DFT results

An isolated sheet of Ge8Se3STe4 was studied in DFT-LDA (remark: doubtful: it includes the strain energy of another functional's geometry), where its energy of mixing from Ge2SeTe and Ge2STe as such sheets equals -0.396 meV/atom. An isolated sheet of Pb2CaBr6 in #12 (2L) was studied in r²SCAN+rVV10, where its cleavage energy equals 0.2 J/m2. Within MACE-MPA-0 (machine-learned potential), the point defect Va_Nb[0] in Al2Cu2NbTa in #38 (36-atom host supercell, chemical potentials taken from the elemental phases) is found to have a formation energy of 2.9 eV. Within r2SCAN meta-GGA, the (11-20) surface of Ti2RhN in R-3m (7.3 Å film) is found to have a mean distance to the nearest neighbour of 2.158 Å, a distance between the film's outermost nuclei of 5.838 Å and a shortest distance between two atoms of 1.985 Å. The point defect Va_Pb[0] (site 1 of 2) in Pb2AlNaO6 in #146 (40 atoms per supercell) was studied in DFT-LDA, where its net spin moment of the cell equals 4 μB and its largest spin moment on one atom equals 0.648 μB. A (010)-oriented surface of La6GeTe5 in #12 (d_slab = 6.7 Å) was studied in HSE06 hybrid DFT (remark: doubtful: it includes the strain energy of another functional's geometry), where its surface energy equals 0.6 J/m2. Ga4Ni3CoIr4Fe2Hf2 in #42 was studied in DFT (PBEsol), where its density equals 13.56 g/cm³, its mean distance to the nearest neighbour equals 2.552 Å, its lattice constant a equals 7.911 Å, its lattice constant b equals 7.922 Å, its lattice constant c equals 13.69 Å and its mean distance from Co to its 13 nearest neighbours equals 2.708 Å. Within HSE06 hybrid DFT, the point defect Va_Mn[0] in FeMnSi2 in #4 (32-atom host supercell, chemical potentials taken from the elemental phases) (remark: doubtful: it includes the strain energy of another functional's geometry) is found to have a formation energy of 0.8 eV. Within HSE06 hybrid DFT, CaLaZn in I4mm is found to have a density of states within about 0.2 eV of the Fermi level of 0.787 states/eV per atom and a mean Fermi velocity of 3.175 10⁵ m/s. Within r2SCAN meta-GGA, Co5Ir7 in Cmmm is found to have a density of 17.54 g/cm³, a mean distance to the nearest neighbour of 2.561 Å, a lattice constant a of 5.278 Å, a lattice constant b of 15.79 Å, a lattice constant c of 3.726 Å and a mean distance from Co to its 12 nearest neighbours of 2.618 Å. Within r2SCAN meta-GGA, a (101)-oriented surface of In4Rh5Nb in #123 (d_slab = 11.9 Å) is found to have a work function of 3.9 eV. Within DFT-LDA, Mg6ZnGa in Amm2 is found to have a density of states within about 0.4 eV of the Fermi level of 0.333 states/eV per atom. Within PET-OMat-S (machine-learned potential), Al2GaMn in #139 is found to have a bulk modulus of 108 GPa. Within PBEsol+D3(BJ), the point defect Se_S in a sheet of BiInS (1-in-12 replacement) is found to have a theoretical widest gap near the Fermi level of 1.301 eV and a theoretical gap between filled and empty levels of 1.301 eV. Within PBEsol+DMFT, BaCaMn2O5 in P4/mmm (remark: not the ground state) is found to have a largest lasting moment of a d shell in the paramagnet of 3.831 μB and a largest instantaneous moment of a d shell of 3.927 μB. BeLiNaGeSe4 in #82 was studied in HSE03, where its hole mass (harmonic mean over directions) equals 0.624 m_e.